{"formula": "Ba2IrZn2", "sg": "C2/m", "xc": "r2SCAN", "Ir–Zn nearest-neighbor distance [Å]": 2.46, "Ba–Ir nearest-neighbor distance [Å]": 3.21}
{"formula": "C17H13ClN2O", "sg": "P-1", "xc": "r2SCAN+rVV10", "H–O nearest-neighbor distance [Å]": 0.99, "H–N nearest-neighbor distance [Å]": 1.01, "C–H nearest-neighbor distance [Å]": 1.08, "C–N nearest-neighbor distance [Å]": 1.29, "C–C nearest-neighbor distance [Å]": 1.37, "C–Cl nearest-neighbor distance [Å]": 1.74}
{"formula": "Al2Ni3Mn", "sg": "P-3m1", "xc": "r2SCAN", "Ni–Al nearest-neighbor distance [Å]": 2.47, "Mn–Ni nearest-neighbor distance [Å]": 2.49}
{"formula": "NbY2La3N6", "sg": "C2/m", "xc": "r2SCAN", "Nb–N nearest-neighbor distance [Å]": 2.22, "Y–N nearest-neighbor distance [Å]": 2.43, "La–N nearest-neighbor distance [Å]": 2.54}
{"formula": "SrFeGe3", "sg": "I4mm", "xc": "r2SCAN", "Fe–Ge nearest-neighbor distance [Å]": 2.39, "Sr–Ge nearest-neighbor distance [Å]": 3.26}
{"formula": "In5Se5Cl", "sg": "P21/m", "xc": "r2SCAN+rVV10", "In–Se nearest-neighbor distance [Å]": 2.63, "In–Cl nearest-neighbor distance [Å]": 2.91}
{"formula": "AgTl2RbBr4", "sg": "Cmcm", "xc": "r2SCAN+rVV10", "Ag–Br nearest-neighbor distance [Å]": 2.70, "Tl–Br nearest-neighbor distance [Å]": 3.18, "Rb–Br nearest-neighbor distance [Å]": 3.44}
{"formula": "Au4BaAs3", "sg": "P4/mmm", "xc": "r2SCAN", "As–As nearest-neighbor distance [Å]": 2.55, "Au–As nearest-neighbor distance [Å]": 2.68, "Ba–Au nearest-neighbor distance [Å]": 3.48}